Calculated properties

According to rev-vdW-DF2, an ordered monolayer of the amine C6H7N (R-NH2 → RNH2*, R = phenyl) on unmodified GaN (10-10) surface (grafting density 4.06 molecules/nm², 2 per simulation cell) (remark: protons moved, so the layer isn't quite the equation's product) has an average number of bonds between adsorbate and surface, Nb of 1.5 per molecule, a bond length ⟨r(N_mol–Ga_surf)⟩ of 1.94 angstrom and a molecule–substrate bond length d(C–Ga) of 2.25 angstrom. According to rev-vdW-DF2, an ordered monolayer of the carboxylic acid C7HF5O2 (R-COOH → RCOO* + H*, R = pentafluorophenyl, H* on a surface anion) on bare α-Al2O3(0001) (3.41 molecules per nm², 2 per cell) has an average number of bonds between adsorbate and surface, Nb of 1.5 per molecule and a bond length ⟨r(O_mol–Al_surf)⟩ of 1.86 angstrom. According to rev-vdW-DF2, an ordered monolayer of the carboxylic acid C13H10O2 (R-COOH → RCOO* + ½ H2, R = biphenyl-4-yl) on bare Ni(111) surface (grafting density 3.21 molecules/nm², 1 per simulation cell) has an average number of bonds between adsorbate and surface, Nb of 2 per molecule and a bond length ⟨r(O_mol–Ni_surf)⟩ of 1.94 angstrom. At the rev-vdW-DF2 level, an ordered monolayer of the carboxylic acid C8H8O2 (R-COOH → RCOO* + H*, R = benzyl, H* on a surface anion) on bare TiO2(110) in the rutile structure (grafting density 2.61 molecules/nm², 1 per simulation cell) (remark: sensitive to the slab's thickness) shows an average number of bonds between adsorbate and surface, Nb of 2 per molecule and a bond length ⟨r(O_mol–Ti_surf)⟩ of 2.08 angstrom. According to rev-vdW-DF2, an ordered monolayer of the alkyne C8H6 (R-C≡CH → RCC* + ½ H2, R = phenyl) on bare Pt(111) (3.75 molecules per nm², 1 per cell) has an average number of bonds between adsorbate and surface, Nb of 4 per molecule and a bond length ⟨r(C_mol–Pt_surf)⟩ of 2.07 angstrom. At the rev-vdW-DF2 level, an ordered monolayer of the phosphonic acid C2H7O3P (R-PO(OH)2 → RPO3H* + ½ H2, R = ethyl) on bare Al(111) (3.63 molecules per nm², 1 per cell) shows an average number of bonds between adsorbate and surface, Nb of 2 per molecule and a bond length ⟨r(O_mol–Al_surf)⟩ of 1.94 angstrom. According to rev-vdW-DF2, an ordered monolayer of the thiol C6H6S (R-SH → RS* + ½ H2, R = phenyl) on bare W(110) surface (grafting density 4.04 molecules/nm², 2 per simulation cell) (remark: a ring has leant over, and binds through its carbons) has an average number of bonds between adsorbate and surface, Nb of 5.5 per molecule and a bond length ⟨r(C_mol–W_surf)⟩ of 2.42 angstrom. According to rev-vdW-DF2, an ordered monolayer of the amine C6H7N (R-NH2 → RNH2*, R = phenyl) on clean h-La2O3(0001) surface (grafting density 4.99 molecules/nm², 2 per simulation cell) has an average number of bonds between adsorbate and surface, Nb of 1 per molecule and a bond length ⟨r(N_mol–La_surf)⟩ of 2.90 angstrom. According to rev-vdW-DF2, an ordered monolayer of the sulfonic acid C6H6O3S (R-SO3H → RSO3* + ½ H2, R = phenyl) on bare Ru(0001) surface (grafting density 3.97 molecules/nm², 2 per simulation cell) has an average number of bonds between adsorbate and surface, Nb of 3 per molecule and a bond length ⟨r(O_mol–Ru_surf)⟩ of 2.22 angstrom. According to rev-vdW-DF2, an ordered monolayer of the carboxylic acid C7H6O2 (R-COOH → RCOO* + H*, R = phenyl, H* on a surface anion) on clean wurtzite ZnO(10-10) (grafting density 2.98 molecules/nm², 1 per simulation cell) has an average number of bonds between adsorbate and surface, Nb of 2 per molecule and a bond length ⟨r(O_mol–Zn_surf)⟩ of 2.02 angstrom.